Simulation summary

## bare Cu(111), reaction IMe → C5H7N2* + H* (by C-H scission; IMe = 1,3-dimethylimidazol-2-ylidene), 0.88 nm² cell, gas at 10 Pa
transition-state theory on r2SCAN+rVV10 results
remark: this method missed its lab check on sticking probabilities
Arrhenius activation energy of the reaction from the adsorbed state (250 °C): 0.93 eV
log10 of the prefactor of the reaction from the adsorbed state in s⁻¹ (250 °C): 12.3
log10 of the rate constant of the reaction from the adsorbed state in s⁻¹ (250 °C): 3.3
log10 of the reverse rate constant in s⁻¹ (250 °C): 4.8
log10 of the reaction probability per collision (250 °C): 0.0

## amorphous SiO2 with 4.1 OH per nm², reaction O-H* + HfI4 → O-HfI3* + HI at a full inhibitor layer of bis(dimethylamino)dimethylsilane (bound by SiMe2(NMe2)2 + H* → SiC4H12N* + C2H7N; 2.1 per nm²), less one molecule per cell,, 1.45 nm² cell, gas at 10 Pa
transition-state theory on optB88-vdW//r2SCAN+rVV10 results
remark: not checked against measurements; an unconfirmed saddle; one patch of a glass that a learned potential made; the reference layer relaxed to a lower form; the slab has a lower form; with estimated vibrations
Arrhenius activation energy of the reaction from the adsorbed state (250 °C): 0.43 eV
log10 of the rate constant of the reaction from the adsorbed state in s⁻¹ (250 °C): 9.0
log10 of the reverse rate constant in s⁻¹ (250 °C): 10.1
log10 of the reaction probability per collision (250 °C): -1.4

## clean Ru(0001) surface, reaction C5H7O2* + H2O → Hacac + OH* at a full inhibitor layer of acetylacetone (enol) (bound by Hacac → C5H7O2* + ½ H2; 2.5 per nm²), 10 Pa gas pressure, 1.57 nm² cell
transition-state theory on rev-vdW-DF2//r2SCAN+rVV10 results
remark: r2SCAN+rVV10 missed its lab check on layers' densities and losses; a higher saddle may lie on the way
Arrhenius activation energy of the reaction from the adsorbed state (250 °C): 0.60 eV
log10 of the rate constant of the reaction from the adsorbed state in s⁻¹ (250 °C): 7.2
log10 of the reverse rate constant in s⁻¹ (250 °C): 8.9
log10 of the reaction probability per collision (250 °C): -6.4

## bare Mo(110), reaction [C4H9O3P]H* + Hf(NMe2)4 → [C4H9O3P]Hf(NMe2)3* + HNMe2 (Hf(NMe2)4 = tetrakis(dimethylamido)hafnium) at a full inhibitor layer of butylphosphonic acid (bound by BuPO3H2 → PC4H10O3* + ½ H2; 5.9 per nm²), 1.54 nm² cell, gas at 10 Pa
transition-state theory on r2SCAN+rVV10 results
remark: not checked against measurements; from a constrained structure, not a true saddle; with estimated vibrations
Arrhenius activation energy of the reaction from the adsorbed state (250 °C): 5.40 eV
log10 of the prefactor of the reaction from the adsorbed state in s⁻¹ (250 °C): 9.1
log10 of the rate constant of the reaction from the adsorbed state in s⁻¹ (250 °C): -42.9
log10 of the reaction probability per collision (250 °C): -57.7

## amorphous Si3N4 film surface with NH2 and NH site densities of 4.3 and 4.3 nm⁻², respectively, reaction N-H* + MoO2Cl2 → N-MoO2Cl* + HCl at a full inhibitor layer of phenol (bound by phenol → C6H5O* + H*; 1.7 per nm²), less one molecule per cell,, 10 Pa gas pressure, 1.16 nm² cell
transition-state theory on rev-vdW-DF2//r2SCAN+rVV10 results
remark: not checked against measurements; its edge-sharing tetrahedra may be unusually reactive; one patch of a glass that a learned potential made; the slab has a lower form; with estimated vibrations
Arrhenius activation energy of the reaction from the adsorbed state (400 °C): 0.93 eV
log10 of the rate constant of the reaction from the adsorbed state in s⁻¹ (400 °C): 6.3
log10 of the reaction probability per collision (400 °C): -3.3

## amorphous Al2O3 with 7.2 OH per nm², reaction [C2H5O]* + MoF6 → F* + [C2H5O]MoF5 at a full inhibitor layer of ethanol (bound by EtOH + OH* → C2H5O* + H2O; 5.4 per nm²), less one molecule per cell,, 1.11 nm² cell, gas at 10 Pa
transition-state theory on HSE06-D3(BJ)//r2SCAN+rVV10 results
remark: not checked against measurements; from a constrained structure, not a true saddle; one patch of a glass that a learned potential made; the slab has a lower form; with estimated vibrations
Arrhenius activation energy of the reaction from the adsorbed state (400 °C): 0.39 eV
log10 of the rate constant of the reaction from the adsorbed state in s⁻¹ (400 °C): 10.3
log10 of the reverse rate constant in s⁻¹ (400 °C): 2.0
log10 of the reaction probability per collision (400 °C): -4.2

## amorphous HfO2 with 6.7 OH per nm², reaction Ru(tmm)(CO)3 → Ru(tmm)(CO)2* + CO (Ru(tmm)(CO)3 = tricarbonyl(trimethylenemethane)ruthenium) at a full inhibitor layer of aniline (bound by aniline + OH* → C6H6N* + H2O; 4.2 per nm²), 1.19 nm² cell, gas at 10 Pa
transition-state theory on ωB97M-V//r2SCAN+rVV10 results
remark: not checked against measurements; a surface atom is drawn up, over an unknown barrier; from a constrained structure, not a true saddle; one patch of a glass that a learned potential made; with estimated vibrations
Arrhenius activation energy of the reaction from the adsorbed state (250 °C): 3.28 eV
log10 of the rate constant of the reaction from the adsorbed state in s⁻¹ (250 °C): -18.4
log10 of the reaction probability per collision (250 °C): -31.9

## TiN (100), bare, reaction [C2H3O2]* + MoCl5 → Cl* + [C2H3O2]MoCl4* at a full inhibitor layer of acetic acid (bound by AcOH → C2H3O2* + ½ H2; 5.6 per nm²), 10 Pa gas pressure, 1.78 nm² cell
transition-state theory on optB88-vdW//r2SCAN+rVV10 results
remark: not checked against measurements; each molecule is taken to wait as the bound ion; from a constrained structure, not a true saddle; the adsorbed precursor is ionized, so this holds only at about one per cell; with estimated vibrations
Arrhenius activation energy of the reaction from the adsorbed state (400 °C): 0.81 eV
log10 of the rate constant of the reaction from the adsorbed state in s⁻¹ (400 °C): 4.7
log10 of the forward rate per site in s⁻¹, ignoring the reverse reaction (400 °C): 3.6

## bare W(110), reaction MoO2Cl2 → MoOCl2* + O* at a full inhibitor layer of acetylacetone (enol) (bound by Hacac → C5H7O2* + ½ H2; 2.7 per nm²), 1.48 nm² cell, gas at 10 Pa
transition-state theory on optB88-vdW//r2SCAN+rVV10 results
remark: not checked against measurements; from a constrained structure, not a true saddle; the rate leaves out the wait in a deeper state, so may be far too fast; the top may be a constrained point on the way into the layer; with estimated vibrations
Arrhenius activation energy of the reaction from the adsorbed state (400 °C): 0.54 eV
log10 of the rate constant of the reaction from the adsorbed state in s⁻¹ (400 °C): 8.1
log10 of the reverse rate constant in s⁻¹ (400 °C): -4.7
log10 of the reaction probability per collision (400 °C): -4.3

## a-TiO2 with an OH site density of 4.1 sites/nm², reaction O-H* + HfCl4 → O-HfCl3* + HCl at a full inhibitor layer of trimethoxy(propyl)silane (bound by Si(nPr)(OMe)3 + H* → SiC5H13O2* + CH4O; 2.0 per nm²), less one molecule per cell,, 10 Pa gas pressure, 1.46 nm² cell
transition-state theory on ωB97M-V//r2SCAN+rVV10 results
remark: not checked against measurements; an unconfirmed saddle; one patch of a glass that a learned potential made; with estimated vibrations
Arrhenius activation energy of the reaction from the adsorbed state (250 °C): 0.76 eV
log10 of the rate constant of the reaction from the adsorbed state in s⁻¹ (250 °C): 5.8
log10 of the reverse rate constant in s⁻¹ (250 °C): 11.4
log10 of the reaction probability per collision (250 °C): 0.0

## clean Co(0001) surface, reaction Hf(NMe2)4 → C8H23HfN4* + H* (by C-H scission; Hf(NMe2)4 = tetrakis(dimethylamido)hafnium) at a full inhibitor layer of (dimethylamino)trimethylsilane (bound by SiMe3(NMe2) → SiC5H14N* + ½ H2; 2.0 per nm²), 10 Pa gas pressure, 1.47 nm² cell
transition-state theory on optB88-vdW//r2SCAN+rVV10 results
remark: not checked against measurements; an unconfirmed saddle; the inhibitors move aside, over an unknown barrier; with estimated vibrations
Arrhenius activation energy of the reaction from the adsorbed state (250 °C): 1.04 eV
log10 of the rate constant of the reaction from the adsorbed state in s⁻¹ (250 °C): -0.1
log10 of the reverse rate constant in s⁻¹ (250 °C): 9.2
log10 of the reaction probability per collision (250 °C): -9.7